Calculated properties

compound; case; functional; remark; ¹⁷O NMR quadrupolar coupling parameter C_Q [MHz]
low-density amorphous InGaZnO4 (4.75 g/cm³); "O atom (bonded to 2 Ga and 1 Zn; 3.09 Å from the defect) at interstitial H (charge -1; as H on metal; nearest metals In at 1.8 Å, Ga at 2.7 Å, Zn at 2.8 Å, Ga at 3.1 Å and In at 3.3 Å)"; LAK on r²SCAN geometries; "such values missed their lab check; a learned potential made the glass; usually not the lowest form at this charge"; 3.88